Calculated properties

LaSc2MgPt2 (P-3m1, trigonal) was studied in DFT (r2SCAN), where its C_abs/V of a small sphere in water (400–700 nm) equals 22 μm²/μm³ and its C_abs/V of a small sphere in water (700–1350 nm) equals 6.2 μm²/μm³.

HfNb4Mn5 (P4/mmm, tetragonal) was studied in DFT (r2SCAN), where its C_abs/V of a small sphere in water (400–700 nm) equals 7.2 μm²/μm³ and its C_abs/V of a small sphere in water (700–1350 nm) equals 2.6 μm²/μm³.